Computed values

compound  symmetry  method  magnetic moment per atom [Bohr magnetons per atom]
CoNiCu6  Cmmm, orthorhombic  r2SCAN  0.24